Simulation summary

1. CoCp2 adsorbed on 4H-SiC(0001), with one OH on each top Si atom, coverage 1.02 per nm², intact: r²SCAN+rVV10 (remark: the gap nearly closes, so it's sensitive to the cell and method; an idealized termination) shortest nonbonded distance from adsorbate H to surface O 2.40 Å, largest change in Co-C bond length on adsorption -0.053 Å, largest change in C-C bond length on adsorption 0.028 Å